First-principles data

Compound	Space group	System	Theory	Result
hexagonal La2O3	P-3m1	Al on La's site next to interstitial H, charge +1, C1 but nearly Cs symmetry, atom: the defect's H, with 1 O and 3 La as neighbours	r2SCAN	on-site IFC along the stiffest principal axis (rest of the lattice fixed) 44.8 eV/Å²; on-site force constant along the intermediate principal axis (all other atoms fixed) 2.32 eV/Å²; on-site force constant along the softest direction (all other atoms fixed) 1.40 eV/Å²; EZP(H) − EZP(D) in the harmonic approximation 86 meV
monoclinic ZrO2	-	N_O-Y_Zr associate, charge +1, at a 3-fold site of O, C1 symmetry, atom: the defect's N, with 1 O, 2 Zr and 1 Y as neighbours	r2SCAN	on-site IFC along the stiffest principal axis (rest of the lattice fixed) 29.7 eV/Å²; on-site force constant along the intermediate principal axis (all other atoms fixed) 16.5 eV/Å²; on-site force constant along the softest direction (all other atoms fixed) 5.55 eV/Å²
corundum (Al2O3)	-	C_O-C_O associate, charge +1, C1 symmetry, atom: the other of the defect's two C, with 1 C, 3 Al and 1 O as neighbours	r2SCAN	on-site IFC along the stiffest principal axis (rest of the lattice fixed) 54.8 eV/Å²; on-site force constant along the intermediate principal axis (all other atoms fixed) 19.0 eV/Å²; on-site force constant along the softest direction (all other atoms fixed) 10.5 eV/Å²
4H-SiC	-	point defect S_Si, 4H polytype, charge -1, Cs symmetry, atom: the defect's S, with 3 C as neighbours	r2SCAN	on-site IFC along the stiffest principal axis (rest of the lattice fixed) 15.9 eV/Å²; on-site force constant along the intermediate principal axis (all other atoms fixed) 14.5 eV/Å²; on-site force constant along the softest direction (all other atoms fixed) 11.6 eV/Å²